Calculated properties

Compound & Symmetry & Functional & Remark & Enthalpy of mixing ΔH_mix from the P4mm end members TaNbCo3Al3 and WNbCo3Al3 [meV per atom] \\
\hline
TaWNb2Co6Al6 & I4mm & r2SCAN meta-GGA & doubtful: it includes the strain energy of another functional's geometry & -24.36 \\